formula, space group, case, method, remark, result
HfN, #225, "freestanding nanowire (growth direction [110], diameter 0.6 nm), 8 atoms per repeat, as Hf4N4, 300 K, current along the wire", PBEsol on rescaled r²SCAN geometries, not checked against measurements, ballistic conductance at -0.2 eV relative to the Fermi level 1.59 G₀; ballistic conductance at -0.1 eV relative to the Fermi level 1.50 G₀; ballistic conductance at +0.1 eV relative to the Fermi level 1.38 G₀; ballistic conductance at +0.2 eV relative to the Fermi level 2.73 G₀
diamond cubic Si, Fd-3m, "Sb on Si's site next to interstitial N, in its lowest form at each charge", r²SCAN, -, transition level ε(1+/0) measured from the VBM 0.19 eV; pressure coefficient of ε(+1/0) − EV 9 meV/GPa; pressure derivative of the (+1/0) level depth below the conduction-band minimum -27 meV/GPa
amorphous Ga-Zn oxide (Ga:Zn = 1:2), -, "Zn atom (bonded to 5 O; 3.15 Å from the defect) at interstitial H (charge +1; as a hydroxyl; nearest metals Zn at 2.5 Å, Ga at 2.5 Å, Zn at 2.6 Å, Zn at 2.9 Å and Zn at 3.1 Å)", r²SCAN, such values missed their lab check; a learned potential made the glass, QCC C_Q for Zn-67 16.6 MHz; electric field gradient asymmetry parameter 0.28
Os2Al3, #139, "freestanding nanowire (growth direction [110], diameter 0.44 nm), 5 atoms per repeat, as Al3Os2", PBEsol on rescaled r²SCAN geometries, not checked against measurements; partly reconstructed from the ideal cut, E − E_bulk per atom at 0 K 2.035 eV per atom; excess energy per unit nominal surface area at 0 K 2.66 J m⁻²
amorphous Ga2O3 (a-Ga2O3), -, "O atom (bonded to 4 Ga at 1.91 to 2.14 Å), defect-free, quenched sample 5", r²SCAN, such values missed their lab check; a learned potential made the glass, NQCC C_Q for ¹⁷O 2.68 MHz; electric field gradient asymmetry parameter 0.48
reaction SiHCl3* → SiCl3* + H* on Si-terminated CoSi2(111) precovered with 2.7 Me-amd per nm², -, "1.49 nm² cell, Me-amd: N,N'-dimethylacetamidinate", optB88-vdW//rev-vdW-DF2, "the same calculation in rev-vdW-DF2 missed its lab check on clean surfaces' barriers; the layer has a lower arrangement that the search missed; the barrier may be too low, as DFT didn't follow the whole path", "forward barrier Ea,fwd, referenced to the adsorbed reactant 0.43 eV; ETS relative to the gas-phase reactant -0.16 eV"
BiSbTe3, #10, "substitutional yttrium on the bismuth site (Y(Bi)), an ordered alloy, with the pure elements as reservoirs", rev-vdW-DF2 with HSE06 band edges, an unsure finite-size correction; not checked against measurements, formation energy with the Fermi level at midgap -2.85 eV; defect charge state q (EF at midgap) 0.00 e
"GaN(0001), with NH2 on three in four of the top Ga atoms and NH3 on the rest, after adsorbing 1.9 HF per nm²", -, 1.05 nm² cell, r²SCAN+rVV10, the polar slab has an unscreened field, "initial mean Bader charge of surface Ga later bonded to 1 added F 1.68 e; mean Bader charge of surface Ga bonded to 1 added F, after modification 1.76 e; ⟨d(Ga–N)⟩ of the intact back bonds before modification for surface Ga bonded to 1 of the added F atoms 1.949 Å; average backbond length to N after the modification for surface Ga bound to 1 of the added F (intact backbonds only) 1.920 Å"
amorphous In-Ga-Zn oxide (In:Ga:Zn = 1:1:4), -, "O atom (bonded to 2 In and 2 Zn; 2.64 Å from the defect) at interstitial H (charge -1; as H on metal; nearest metals Zn at 1.7 Å, In at 2.0 Å, Zn at 2.8 Å, In at 3.3 Å and Zn at 3.4 Å)", r²SCAN, "not checked against measurements; a learned potential made the glass; usually not the lowest form at this charge; without the cell's charged background, about 0.2 eV higher per unit of positive charge; with the core hole its sign may differ", initial-state O 1s core-level binding energy shift relative to the O average in the defect-free film -0.25 eV; initial-state O 1s core-level binding energy shift relative to the same atom in the defect-free structure -0.27 eV
fluorinated (-111)-oriented slab of monoclinic ZrO2 with 18.0 × 10¹⁴ fluorine atoms per cm², -, "reaction Zr(tfac)* + 3 F* → Zr vacancy + ZrF3(tfac)(g) (tfac = trifluoroacetylacetonate) at a top Zr atom (originally bonded to 6 F; already out on the surface, 6.4 Å from its lattice site), in a rebuilt form of the surface, 1.33 nm² cell", r²SCAN+rVV10, "not checked against measurements; the surface has many rebuilt forms, and lower ones may exist; the surface is metastable, as it has a lower form", energy required for desorption of the etch product 3.40 eV
Nb2N, #162, "substitutional titanium on the niobium site (Ti(Nb)), rich limits set by the pure elements or spontaneous vacancies, ignoring other compounds", r²SCAN, not checked against measurements, "defect formation energy of dissolved Ti, Nb-rich chemical potentials, bulk Ti reference -0.77 eV; defect formation energy of dissolved Ti, N-rich chemical potentials, bulk Ti reference -2.34 eV"
amorphous In-Ga-Zn-O (In:Ga:Zn = 3:2:1), -, "Ga atom (bonded to 5 O; 3.69 Å from the defect) at interstitial H (charge -1; as a hydroxyl; nearest metals Ga at 2.4 Å, Ga at 2.5 Å, Zn at 2.5 Å, In at 2.7 Å and In at 2.7 Å)", r²SCAN, "such values missed their lab check; a learned potential made the glass; it may ionize in a larger cell; metals trap two of the electrons, and in HSE06 such forms are almost never as stable as charge +1", nuclear quadrupole coupling constant C_Q of ⁷¹Ga -5.2 MHz; electric field gradient asymmetry parameter 0.74